r²SCAN run on Mo2Re2H3 [P-3m1, #164] finished: formation energy from the elements = 0.0 eV per atom
r2SCAN+U run on FeGaRh2O6 [P-6m2, #187] finished: bulk modulus K = 221 GPa
r²SCAN run on Sr4ON2 [C2/m, #12] finished: magnetization M = 0.0 μB per atom
r2SCAN+U run on MnCrOF2 [P-1] finished: volume per atom = 13 Å³/atom
r2SCAN+U run on Cu4O3 [I41/amd] finished: ρ = 6.02 g/cm³, signed distance to the hull of all other phases (positive above) = 4 meV atom⁻¹ [lab value: density 6.04 g/cm³ (paramelaconite, tetragonal)]
HSE run on Ruddlesden–Popper Sr3V2O7 [I4/mmm, #139] finished: formation energy from the elements = -2.9 eV per atom
r²SCAN run on FeHgSn2 [Aea2, #41] finished: volume per atom = 23 Å³/atom
r2SCAN+rVV10 run on Pb9TiO11 [P4] finished: magnetization M = 0.0 μB per atom
r²SCAN run on Mo3Cr(110) [P4/nmm, #129] finished: surface energy σ = 2.8 J m⁻²
r²SCAN run on Ba3YN3 [P-3, #147] finished: ρ = 4.97 g/cm³, signed distance to the hull of all other phases (positive above) = 164 meV atom⁻¹, E_coh per atom = 4.36 eV per atom, DOS at EF = 0.33 per eV per atom
r2SCAN+rVV10 run on AlSn2Bi [Pmn2_1, #31] finished: volume per atom = 33 Å³/atom
r²SCAN run on V3CoNi2Si3(120) [Pnma, #62] finished: WF = 4.7 eV
r2SCAN+rVV10 run on Pb2F3 [Pca2_1, #29] finished: magnetization M = 0.0 μB per atom
HSE run on YScAl2O6 [Pmc2_1, #26] finished: theoretical smallest direct gap = 6.52 eV
r²SCAN run on PdRu2O4 [P-1, #2] finished: maximum magnetic moment on an individual atom = 0.22 μB, μ0M = 0.00 T, spin polarization ratio at the Fermi energy (absolute value) = 0.00 %, magnetic energy difference ΔE = E_other − EFM (lowest-energy other order) = -6 meV per magnetic atom
HSE run on TlBiSnO6 [P312] finished: theoretical band gap = 0.9 eV
r2SCAN fit to orders run on Ba3MgMn6Cu2As6Te2 [Imm2, #44], transition: Curie finished: TC^MFA (total-energy mapping) = 1160 K, Curie–Weiss temperature ΘCW from exchange parameters fitted to magnetic orderings = -2097 K, spin-wave bandwidth (total-energy mapping method) = 175 meV
r²SCAN run on Be4ZrN4(301) [I4/m, #87] finished: surface energy σ = 1.6 J m⁻²
r2SCAN+U run on NaFe21O32 [C2, #5] finished: modulus of rigidity = 69 GPa, Young's modulus E = 183 GPa
r²SCAN run on YInN2 [Pna2_1, #33] finished: formation energy from the elements = -0.9 eV per atom
HSE06+D3 run on Ti8RuCu2Te [P-1, #2] finished: magnetization M = 0.0 μB per atom
r2SCAN+rVV10 run on AuZn2Bi [P2_1/m, #11] finished: volume per atom = 20 Å³/atom
r²SCAN run on Mg3ZnO4 [Cm, #8] finished: volume per atom = 12 Å³/atom
r2SCAN+rVV10 run on NaMoRe2O6 [P-1, #2] finished: volume per atom = 12 Å³/atom